First-principles data

Q: What does r2SCAN+rVV10 give for a polar o-phase (Pca21) Hf0.5Zr0.5O2 (010) film with 6 layers of metal ions and vacuum on both sides (polar axis c, Hf and Zr in alternate planes, with 1 HF taken up on each face per 27 Å² cell) (remark: not checked against measurements)?
A: The surface energy (mean of both faces, relative to the crystal and free HF at 0 K) is 0.7 J/m², the energy relative to the bulk monoclinic (P21/c) phase and free HF at 0 K is 230.9 meV per cation, the energy of the crystal that it was cut from relative to the bulk monoclinic (P21/c) phase is 38.7 meV per cation and the energy change from the bare film (per HF taken up, negative if favorable) is -2.496 eV.